Task: estimate the PBEsol (partly with r2SCAN force constants) + T-matrix and Boltzmann transport result for a Ru_Si center in 4H-CSi (4H polytype, hexagonal (h) Si site, charge +1, 1 unpaired electron, no free-carrier scattering, 1e20 defects/cm³) (remark: the same calculation in r2SCAN missed its lab check on dopants that give free carriers; the defect's scattering is probably a little low; leaves out scattering by the defect's spin or reorientation; rough, as its electronic state depends on the k-points; the force constants are rough; sensitive to a small gap between the defect's levels).
Answer: lattice thermal conductivity at 300 K (perpendicular to c) 160 W/(m K) and lattice thermal conductivity at 300 K (along c) 142 W/(m K)

Q: What does PBEsol on rescaled r2SCAN geometries give for a free-standing 1.91 nm thick (110) film of ZrSi2 in Cmcm (32 atomic layers, both faces Si-terminated and cut 0.37 Å above the next Si layer) (remark: this method missed its lab check on elements' work functions)?
A: The work function is 4.93 eV.

Q: What does r2SCAN+rVV10 give for an N atom (in C2H5N; bonded to 2 C, and to 2 W of the surface) of the adsorbed product of the step NMe2* → MeN=CH2* + H* (earlier: NMe2 is adsorbed alone) on adsorbate-free W (110) facet (coverage 0.88 per nm²) (remark: the product may have lower forms)?
A: The shortest bond length N-C is 1.46 Å, the longest bond length N-C is 1.47 Å, the shortest bond length N-W (to the surface) is 2.10 Å, the longest bond length N-W (to the surface) is 2.22 Å and the height above the adsorbate-free surface's top heavy atom is 1.7 Å.

Q: What does HSE06 (partly with r2SCAN force constants) + T-matrix and Boltzmann transport give for an Au_i center in AlN (charge +1, no free-carrier scattering, averaged over directions) (remark: the same calculation in r2SCAN missed its lab check on dopants that give free carriers; the defect's scattering is probably a little low; rough, as an atom is too loosely held to be harmonic)?
A: The threshold defect concentration (lowering the lattice thermal conductivity at 300 K by 10%) is 1.7e+18 cm⁻³ and the threshold defect concentration (lowering the lattice thermal conductivity at 300 K by 50%) is 2.6e+19 cm⁻³.

Q: What does rev-vdW-DF2 give for atomic O adsorbed on stepped Ru(10-15) (the most weakly bound atom of an adsorbed layer of 4.9 O atoms/nm² (5 per cell), with the others left on the surface, most stable site)?
A: The vibrational frequency of O in the fixed host (lowest of three modes) is 372 cm⁻¹, the vibrational frequency of O in the fixed host (middle of three modes) is 458 cm⁻¹ and the vibrational frequency of O in the fixed host (highest of three modes) is 510 cm⁻¹.

Task: estimate the ωB97X-D3(BJ) result for the product complex of the gas-phase silylation ScCp2Cl + SiH4 → Sc(SiH3)CpCl + CpH (singlet).
Answer: H-C distance (bond that the reaction forms) 1.10 Å and H-C Mayer bond order (bond that the reaction forms) 0.89

Q: What does LAK with a full core hole on r2SCAN geometries give for an O atom (neighbours Ga at 1.89 Å (which has 4 O), Ga at 1.90 Å (5 O), Zn at 2.01 Å (4 O), Zn at 2.45 Å (5 O)) in amorphous oxide of Ga and Zn in the atomic ratio 1:2 (defect-free, quenched sample 1, 1 eV broadening, energy scale calibrated to ZnO's measured peak) (remark: such values missed their lab check; a learned potential made the glass)?
A: The onset of the O K-edge absorption (where the cross-section reaches 0.25 Mb) is 532.34 eV, the centroid of the O K-edge absorption (over 528 to 548 eV) is 538.69 eV, the peak energy of the O K-edge absorption (1st of 3 peaks) is 534.3 eV, the peak energy of the O K-edge absorption (2nd of 3 peaks) is 538.3 eV and the peak energy of the O K-edge absorption (3rd of 3 peaks) is 545.3 eV.

Task: estimate the HSE06 on r2SCAN geometries result for the recoil ejection of OH from the surface of rearranged form of amorphous HfO2 with F, then modified (added HF: 0.8 per nm²) (kick along the outward normal to the group OH as a whole, which has 2 O-Hf bonds to the surface and whose O lies 2.52 Å below the highest atom, 1.19 nm² cell at 0 K) (remark: not checked against measurements; a learned potential made the glass).
Answer: frozen-atom removal energy (to take neutral OH far away with every atom frozen) 6.40 eV

Q: What does harmonic transition-state theory on r2SCAN+rVV10//rev-vdW-DF2 give for the surface step MoO2Cl2* + SiI3* → MoO2Cl* + SiClI3* on the silicon-terminated (110) face of Mo5Si3 (remark: the same calculation in rev-vdW-DF2 missed its lab check on barriers; close to its periodic image, so may depend on the cell's size; the barrier may be far too high, as the top wasn't joined to the reactant; no saddle, as the path falls straight to the products)?
A: The log10 of the forward rate constant in s⁻¹ (200 °C, per site at unit coverages) is 6.4, the log10 of the forward rate constant in s⁻¹ (300 °C, per site at unit coverages) is 7.8, the log10 of the forward rate constant in s⁻¹ (400 °C, per site at unit coverages) is 8.7 and the log10 of the backward rate constant in s⁻¹ (300 °C, per site at unit coverages) is 2.9.

Q: What does transition-state theory on HSE06-D3(BJ)//r2SCAN+rVV10 give for the etch step Br2(g) → Br (on a further Ge and a further Ge) + Br (on a further H), with the surface's Ge-Ge and Ge-H parted, which frees HBr (the first reaction of Br2 near the Ge-Ge back bond of (*Ge)(*GeH)2GeH) on H-Ge(110) surface with each top Ge atom singly terminated (1.36 nm² cell) (remark: r2SCAN+rVV10 missed its lab check on barriers; another bond may react more easily)?
A: The log10 of the rate of crossing the barrier in s⁻¹ (from the gas at 1 Torr, per free site, 25 °C) is -6.4, the log10 of the rate of crossing the barrier in s⁻¹ (from the gas at 1 Torr, per free site, 250 °C) is -2.9, the log10 of the rate of crossing the barrier in s⁻¹ (from the gas at 1 Torr, per free site, 600 °C) is -0.9, the log10 of the rate constant of crossing the barrier in s⁻¹ (from the adsorbed state, 25 °C) is -1.8, the log10 of the rate constant of crossing the barrier in s⁻¹ (from the adsorbed state, 250 °C) is 4.1 and the log10 of the rate constant of crossing the barrier in s⁻¹ (from the adsorbed state, 600 °C) is 7.3.

Task: estimate the harmonic transition-state theory on RPBE//rev-vdW-DF2 result for the reaction SiH2I2* → SiHI2* + H* on Si-terminated NiSi2(111) precovered with 1.7 PF3 per nm² (1.15 nm² cell) (remark: an adsorbed state may be short-lived; the reactant is unbound in this method, so this means little).
Answer: log10 of the forward rate constant in s⁻¹ (200 °C) 6.0, log10 of the forward rate constant in s⁻¹ (300 °C) 7.1 and log10 of the forward rate constant in s⁻¹ (400 °C) 7.9

Task: estimate the r2SCAN result for a Ga atom (bonded to 4 O; 3.79 Å from the defect) at an O vacancy (charge +2; the missing O was bonded to 3 Ga; nearest metals Ga at 2.4 Å, Ga at 2.8 Å, Ga at 2.9 Å, Ga at 3.2 Å and Ga at 3.3 Å) in amorphous In-Ga-Zn oxide (In:Ga:Zn = 1:4:1) (remark: such values missed their lab check; a learned potential made the glass; includes a lasting rearrangement of the glass).
Answer: quadrupole coupling C_Q of ⁷¹Ga 14.3 MHz and field-gradient asymmetry η 0.71

Task: estimate the r2SCAN result for an In atom (bonded to 5 O; 2.79 Å from the defect) at interstitial H (charge +1; as a hydroxyl; nearest metals Zn at 2.4 Å, Zn at 2.5 Å, In at 2.5 Å, Ga at 2.7 Å and In at 2.7 Å) in a-InGaZnO (In:Ga:Zn = 2:1:3) (remark: not checked against measurements; a learned potential made the glass; includes a lasting rearrangement of the glass; without the cell's charged background, about 0.2 eV higher per unit of positive charge; with the core hole its sign may differ).
Answer: initial-state In 1s binding-energy shift (relative to its element's mean in the defect-free film) 0.23 eV and initial-state In 1s binding-energy shift (relative to the same atom without the defect) 0.12 eV

Task: estimate the LAK on r2SCAN geometries result for an O atom (bonded to 1 In, 1 Ga and 2 Zn; 3.42 Å from the defect) at an O vacancy holding one H (charge +1; as H on metal; the missing O was bonded to 4 Zn; nearest metals Zn at 1.9 Å, Zn at 1.9 Å, Zn at 1.9 Å, Zn at 2.2 Å and Ga at 3.4 Å) in amorphous In-Ga-Zn oxide (In:Ga:Zn = 5:1:6) (remark: such values missed their lab check; a learned potential made the glass).
Answer: quadrupole coupling C_Q of ¹⁷O -1.34 MHz

Task: estimate the r2SCAN molecular dynamics result for one impact of a neutral 50 eV Ar atom on uncovered Cu(111) substrate (incident at 55° from the normal, on a line that passes 1.26 Å from Cu at the top and 0.38 Å from Cu at the top, slab at 0 K, depths below the host's highest atom, negative above it) (remark: one trajectory, not a mean).
Answer: kinetic energy of the slab (at 26.1 fs) 0.16 eV, kinetic energy of the slab (at 30.7 fs) 2.43 eV, kinetic energy of the slab (at 41.4 fs) 7.36 eV, kinetic energy of the slab (at 56.2 fs) 9.48 eV, kinetic energy of the slab (at 71.5 fs) 8.91 eV and kinetic energy of the slab (at 86.8 fs) 5.63 eV

Task: estimate the PBEsol result for randomly placed Ag atoms on Ta sites in Ta in Im-3m (6.0 per 100 lattice sites).
Answer: root-mean-square displacement of the atoms from their lattice sites 0.04 Å and largest principal strain against the perfect crystal at equal volume (in any cell, uncertain by up to 2 points) 0.4 %

Task: estimate the LAK on r2SCAN geometries result for an O atom (bonded to 2 Ga and 1 Zn at 1.84 to 2.09 Å) in amorphous oxide of Ga and Zn in the atomic ratio 2:1 (defect-free, quenched sample 4) (remark: such values missed their lab check; a learned potential made the glass).
Answer: quadrupole coupling C_Q of ¹⁷O 5.38 MHz

Task: estimate the r2SCAN+rVV10 result for thiophene adsorbed on Si(111), with one H on each top Si atom (coverage 0.87 per nm², intact).
Answer: deformation energy of the surface 0.01 eV, deformation energy of the adsorbate 0.00 eV, interaction energy of the deformed adsorbate and surface -0.31 eV and nonlocal dispersion term of the adsorption energy -0.22 eV

Task: estimate the HISS result for Zr_Si-V_Si in α-quartz O2Si in P3221 (net spin 0 μB at charge -2 and 1 μB at charge -3, in a metastable form at charge -2) (remark: it has rearranged away from the named sites; the same atoms are lower as another defect; a lower electronic state was found; one charge is never the lowest (negative U); an unsure charge correction; such values missed their lab check).
Answer: vertical photoionization energy (electron release from charge -3) 7.18 eV and vertical emission energy if radiative (hole capture at charge -3) 1.79 eV

Task: estimate the ωB97M-V/SMD//B3LYP-D4 result for the aqueous cleavage of the Si-O bond of Si(NH2)3-OSiH3 (a cluster model of silicon oxynitride) by H3PO4 with H3O⁺ (3 further explicit waters, etchant at 1 mol/L, its parts already together, an alternative to the lowest path found, associative path) (remark: this method missed its lab check; a structure keeps a stray imaginary mode).
Answer: Gibbs energy barrier at 25 °C (largest rise from the reactants or any minimum reached first) 77.2 kJ/mol

Task: estimate the r2SCAN result for a Ga atom (bonded to 4 O; 3.80 Å from the defect) at an O vacancy holding one H (charge -1; as H on metal; the missing O was bonded to 1 In, 1 Ga and 2 Zn; nearest metals Ga at 1.7 Å, Zn at 1.9 Å, Zn at 1.9 Å, In at 2.6 Å and Ga at 3.2 Å) in amorphous In-Ga-Zn oxide (In:Ga:Zn = 4:2:3) (remark: such values missed their lab check; a learned potential made the glass; metals trap two of the electrons, and in HSE06 such forms are almost never as stable as charge +1).
Answer: quadrupole coupling C_Q of ⁷¹Ga 17.6 MHz and field-gradient asymmetry η 0.54

Task: estimate the PBEsol result for the NbOI2-type NbOBr2 monolayer (at +2% strain along the halogen-bridged axis with the other axis held, in a form with no polar shift, on the polar form's lattice) (remark: not checked against measurements).
Answer: energy relative to the polar form 17.79 meV per 8-atom cell

Task: estimate the harmonic transition-state theory on rev-vdW-DF2 result for the reaction AlH(CH3)2* → Al(CH3)2* + H* on Al-terminated RuAl(100) precovered with 1.9 dmbd per nm² (1.61 nm² cell, dmbd: 2,3-dimethylbutadiene) (remark: this method missed its lab check on clean surfaces' barriers).
Answer: log10 of the forward rate constant in s⁻¹ (200 °C) 0.5, log10 of the forward rate constant in s⁻¹ (300 °C) 2.8, log10 of the forward rate constant in s⁻¹ (400 °C) 4.4 and log10 of the reaction probability per collision from the gas (300 °C, if the layer doesn't block it) -1.2

Task: estimate the transition-state theory on r2SCAN+rVV10 with PBEsol's prefactor result for a single Ni adatom on Ti(0001) under 3% of biaxial compression (remark: not checked against measurements; probably depends on the cell's size; the clean slab's structure differs between functionals; only a scale, as the barrier is under 3 kT).
Answer: rate per path of hopping in the easiest direction (250 °C) 2.2e+11 s⁻¹ and rate per path of hopping in the easiest direction (400 °C) 3.8e+11 s⁻¹